Computed values

At the DFT (r2SCAN) level, tetragonal Al3 Fe4 in I4/mmm shows a bulk modulus of 141 GPa.

According to r²SCAN+rVV10, ZnAl in P63/mmc has a bulk modulus of 92 GPa.

According to DFT (r2SCAN), rhombohedral Li2 Ni31 O32 in R3̄m has a bulk modulus of 209 GPa.

According to DFT (r2SCAN), Pd5Bi in C2/m has a bulk modulus of 155 GPa.

According to r²SCAN+rVV10, InAlSb2 in Pmc21 has a bulk modulus of 51 GPa.

According to r²SCAN+U, orthorhombic O2 W1 in Pbcn has a bulk modulus of 243 GPa.

According to r²SCAN+rVV10, trigonal Hf2 Rb1 Sc1 Se6 in P3̄1m has a bulk modulus of 26 GPa.

At the DFT (r2SCAN) level, rhombohedral Au1 S2 Tm1 in R3̄m shows a bulk modulus of 66 GPa.

According to DFT (r2SCAN), Cr2VO5 in Cmcm has a bulk modulus of 198 GPa.

At the DFT (r2SCAN) level, tetragonal B1 Hf2 O8 P1 in I4̄ shows a bulk modulus of 267 GPa.

According to DFT (r2SCAN), rhombohedral Ac1 Al1 F6 in R3̄ has a bulk modulus of 79 GPa.

At the DFT (r2SCAN) level, orthorhombic Al1 Ni1 Pd4 in Cmmm shows a bulk modulus of 177 GPa.